Simulation summary

Cu1 Ir1 S2 (#11) by r²SCAN → mean bond length at the Ir site for 6-fold coordination 2.379 angstrom
Eu1 Ir1 Pt1 (#74) by GGA-PBEsol → mean bond length at the Ir site for 6-fold coordination 2.685 angstrom
Ir2 Mn3 Se8 (#12) by r²SCAN (remark: not the ground state) → mean bond length at the Ir site for 6-fold coordination 2.504 angstrom